TaW in Imma by PBE -> density of states within about 0.2 eV of the Fermi level 0.693 states/eV per atom, mean Fermi velocity 5.680 10⁵ m/s, shear modulus (Hill average) 89.82 GPa, Young's modulus (Hill average) 240.2 GPa, Poisson's ratio (Hill average) 0.337, longitudinal speed of sound in a polycrystal 4.540 km/s
LuNbO2Se2 in No. 115, at a pressure of 8 GPa by LDA -> density of states within about 0.2 eV of the Fermi level 0.260 states/eV per atom
barium aluminum tin oxide (BaAl2SnO6) in No. 123, at a pressure of 12 GPa by PBEsol (remark: doubtful) -> density of states within about 0.2 eV of the Fermi level 0.106 states/eV per atom
Ru7Ir3 in P3m1 by PBEsol -> density of states within about 0.2 eV of the Fermi level 0.797 states/eV per atom
VW in I41/amd, -1.5% biaxial strain in the (001) plane by PBEsol -> density of states within about 0.2 eV of the Fermi level 0.867 states/eV per atom, energy relative to the unstrained cell 7.663 meV/atom, mean in-plane stress, positive in tension -6.070 GPa
zirconium niobium oxide (Zr2NbO6) in No. 71 by PBE -> density of states within about 0.2 eV of the Fermi level 0.629 states/eV per atom
Pd4GeSn in No. 187, at a pressure of 7.5 GPa by LAK -> density of states within about 0.2 eV of the Fermi level 0.431 states/eV per atom
Hf5C2N3 in No. 166 by r2SCAN -> density of states within about 0.2 eV of the Fermi level 0.213 states/eV per atom
hafnium niobium oxide (HfNb2O6) in No. 21 by rev-vdW-DF2 -> density of states within about 0.2 eV of the Fermi level 0.626 states/eV per atom
CuPt in P4/mmm by vdW-DF2 (remark: doubtful) -> density of states within about 0.2 eV of the Fermi level 0.826 states/eV per atom
Pt-Ni-Cu-Al compound PtNiCu2Al4 in No. 47, (001) in-plane biaxial strain of -1% by PBEsol -> density of states within about 0.2 eV of the Fermi level 0.251 states/eV per atom, energy relative to the unstrained cell 1.008 meV/atom, mean in-plane stress, positive in tension -1.082 GPa
YHF in No. 216, at a pressure of 8 GPa by r2SCAN -> density of states within about 0.2 eV of the Fermi level 0.360 states/eV per atom, mean Fermi velocity 4.845 10⁵ m/s
palladium aluminum lead chloride (Pd3AlPb2Cl2) in No. 44 by optB88-vdW (remark: doubtful: the k-mesh, or the interpolation on it, may be too coarse) -> density of states within about 0.2 eV of the Fermi level 0.349 states/eV per atom
TiS2 in P63mc by optB86b-vdW -> density of states within about 0.2 eV of the Fermi level 0.134 states/eV per atom
Ti2SSe3, isolated sheet by PBE+D3(BJ) -> density of states within about 0.2 eV of the Fermi level 0.214 states/eV per atom
GeSi4C in P3m1, -1% biaxial strain in the (0001) plane by LDA -> density of states within about 0.2 eV of the Fermi level 0.145 states/eV per atom